O6PbPu2 (C2/m) | DFT-r2SCAN | m_e* along b: 37 m0
AlLiNiTi (F-43m) | DFT-r2SCAN | volume per atom: 12.8 Å³ per atom
BiFe6Y12 (Im-3) | DFT-r2SCAN | net magnetization: 0.46 Bohr magnetons per atom
PtSc5Zn4 (P4/mmm) | DFT-r2SCAN | interband contribution to ε_2 at 0.5 eV: 20 | interband contribution to ε_2 at 0.75 eV: 7.9 | interband contribution to ε_2 at 1 eV: 16 | interband contribution to ε_2 at 1.25 eV: 19 | interband contribution to ε_2 at 1.5 eV: 19 | interband contribution to ε_2 at 2 eV: 14